First-principles data

formula & functional & remark & result \\
\hline
amorphous Si-Ca-Zr-O-N (cation ratio Si:Ca:Zr = 58:28:14, N/(N+O) = 0.07) & r2SCAN+rVV10 & a learned potential made the glass & mass per unit volume 3.115 g cm⁻³; modulus of elasticity 80.9 GPa; avg. CN of cations 4.90; mean bond length 1.995 Å; per-atom formation energy -3.05 eV atom⁻¹ \\
amorphous Hf46Ta27Nb16Zr11 oxide & r2SCAN with HSE06's shift & a learned potential made the glass & computed band gap energy by the Tauc method 4.49 eV; refractive index n at λ = 633 nm 2.099 \\
amorphous Sn–Te–Se (13 at.% Sn, 82 at.% Te and 5 at.% Se) & r2SCAN+rVV10 & a learned potential made the glass & mass per unit volume 5.869 g cm⁻³; modulus of elasticity 20.8 GPa; average CN 2.56; mean bond length 2.889 Å; per-atom formation energy 0.0332 eV atom⁻¹ \\
amorphous Ge27As26Se35S12 & r2SCAN & a learned potential made the glass & static dielectric constant 10.9 \\
amorphous hafnium yttrium oxide (Y/(Hf+Y) = 0.07) & r2SCAN+rVV10 & a learned potential made the glass & mass per unit volume 9.312 g cm⁻³; modulus of elasticity 150 GPa; avg. CN of cations 6.53; mean bond length 2.125 Å; per-atom formation energy -3.75 eV atom⁻¹ \\
amorphous ZnInGaSiO$_{x}$ (Zn:In:Ga:Si = 69:20:6:5) & r2SCAN with HSE06's shift & a learned potential made the glass & refractive index n at λ = 633 nm 2.043 \\
amorphous 41ZnO·30GeO₂·29SnO₂ & r2SCAN & a learned potential made the glass & static dielectric constant 12.7 \\
amorphous Ge36As29Te35 & r2SCAN+rVV10 & a learned potential made the glass & mass per unit volume 5.325 g cm⁻³; modulus of elasticity 31.1 GPa; average CN 3.01; mean bond length 2.589 Å; per-atom formation energy 0.0771 eV atom⁻¹ \\
amorphous Ge–As–Te (26 at.% Ge, 36 at.% As and 38 at.% Te) & r2SCAN+rVV10 & a learned potential made the glass & mass per unit volume 5.191 g cm⁻³; modulus of elasticity 26.4 GPa; average CN 2.89; mean bond length 2.574 Å; per-atom formation energy 0.0767 eV atom⁻¹ \\
amorphous Al63Y28Si9 oxide & r2SCAN & a learned potential made the glass & static dielectric constant 10.1 \\
amorphous Si-O-N (N/(N+O) = 0.48) & r2SCAN & a learned potential made the glass & static dielectric constant 6.42 \\
amorphous La36Hf34Mg30 oxide & r2SCAN+rVV10 & a learned potential made the glass & mass per unit volume 6.662 g cm⁻³; modulus of elasticity 107 GPa; avg. CN of cations 5.90; mean bond length 2.228 Å; per-atom formation energy -3.51 eV atom⁻¹ \\
amorphous Ge–Te–Se (34 at.% Ge, 37 at.% Te and 29 at.% Se) & r2SCAN with HSE06's shift & a learned potential made the glass; this method failed a lab check: Tauc gap, between like materials & computed band gap energy by the Tauc method 0.684 eV \\
amorphous As–Se–S (37 at.% As, 24 at.% Se and 39 at.% S) & r2SCAN+rVV10 & a learned potential made the glass & mass per unit volume 3.530 g cm⁻³; modulus of elasticity 14.6 GPa; average CN 2.36; mean bond length 2.328 Å; per-atom formation energy -0.0444 eV atom⁻¹ \\
amorphous Ge–As–Te (44 at.% Ge, 22 at.% As and 34 at.% Te) & r2SCAN+rVV10 & a learned potential made the glass & mass per unit volume 5.388 g cm⁻³; modulus of elasticity 35.1 GPa; average CN 3.10; mean bond length 2.590 Å; per-atom formation energy 0.0871 eV atom⁻¹ \\
amorphous Hf60Al20Zr14Si6 oxide & r2SCAN & a learned potential made the glass & static dielectric constant 16.8 \\
amorphous scandium yttrium oxide (Sc$_{0.5}$Y$_{0.5}$O$_{1.5}$) & r2SCAN & a learned potential made the glass & static dielectric constant 19.3 \\
amorphous LaHfTiAlO$_{x}$ (La:Hf:Ti:Al = 34:31:19:16) & r2SCAN with HSE06's shift & a learned potential made the glass & computed band gap energy by the Tauc method 4.57 eV; refractive index n at λ = 633 nm 2.048 \\
amorphous Ge–Te–Se (24 at.% Ge, 22 at.% Te and 54 at.% Se) & r2SCAN with HSE06's shift & a learned potential made the glass; this method failed a lab check: Tauc gap, between like materials & computed band gap energy by the Tauc method 1.29 eV \\
amorphous As–Sb–Se–S (22 at.% As, 18 at.% Sb, 41 at.% Se and 19 at.% S) & r2SCAN & a learned potential made the glass & static dielectric constant 17.1 \\
amorphous HfZrTaO$_{x}$ (Hf:Zr:Ta = 50:38:12) & r2SCAN & a learned potential made the glass & static dielectric constant 21.0 \\
amorphous TaHfZrO$_{x}$ (Ta:Hf:Zr = 72:14:14) & r2SCAN with HSE06's shift & a learned potential made the glass & computed band gap energy by the Tauc method 4.71 eV; refractive index n at λ = 633 nm 2.122 \\
amorphous SiYLaScO$_{x}$ (Si:Y:La:Sc = 44:33:16:7) & a learned potential & - & density (d) 4.173 g cm⁻³; number density of atoms 72.29 atoms/nm³; cation coordination number (average) 5.552 \\
amorphous Zn-Sn-In-O (cation ratio Zn:Sn:In = 73:22:5) & r2SCAN & a learned potential made the glass & static dielectric constant 13.9 \\